[PBEsol] BaC2 (C2/c): computed smallest direct gap = 2.034 eV
[HSE06] LuLiTe2 (R-3m): computed smallest direct gap = 3.175 eV, hole mass (harmonic mean over directions) = 0.354 m_e
[HSEsol] Cs2CeI6 (Fm-3m), (111) surface, 20.3 Å film: computed smallest direct gap = 1.897 eV
[HISS] Al2CS (1 1 0) (I-42d), d_slab = 8.9 Å: computed smallest direct gap = 2.189 eV